{"compound": "ZnHg2Se2Te", "space_group": "No. 1", "method": "r²SCAN", "energy relative to the composition-weighted average of Hg3Se2Te and Zn3Se2Te in their P31m forms [meV/atom]": 5.678}